Computed values

Ba2CuO2F in R-3m, +2% biaxial strain in the (0001) plane
functional: r2SCAN+D3(BJ)-ATM
lowest Γ-point phonon frequency excluding acoustic modes (imaginary reported as negative): 56.45 cm⁻¹
ε∞ (isotropic average): 3.531
n∞ (orientational average): 1.879
double refraction (ne − no): -0.119